First-principles data

* platinum disulfide (PtS<sub>2</sub>), nanosheet: DFT (PBE) IP 6.37 eV